DFT results

Task: estimate the DFT-LDA result for SrMgAuAg intermetallic (R3m, no. 160).
Answer: electronic density of states near the Fermi level (within about 0.2 eV) 0.458 states/eV per atom and average Fermi velocity 7.053 10⁵ m/s

Q: What does WC give for Hf₂RhZn intermetallic (P4/mmm, no. 123)?
A: The electronic density of states near the Fermi level (within about 0.2 eV) is 0.583 states/eV per atom and the average Fermi velocity is 4.251 10⁵ m/s.

Task: estimate the DFT-LDA result for CuGePAs (R3m, no. 160).
Answer: electronic density of states near the Fermi level (within about 0.2 eV) 0.331 states/eV per atom and average Fermi velocity 5.774 10⁵ m/s

Task: estimate the PBEsol+SOC result for ScCuCoGa (F-43m) (on the lattice of ScIrCoGa).
Answer: electronic density of states near the Fermi level (within about 0.2 eV) 0.758 states/eV per atom, maximum atom-resolved spin moment 0.162 Bohr magnetons and largest orbital moment magnitude on any atom 0.013 Bohr magnetons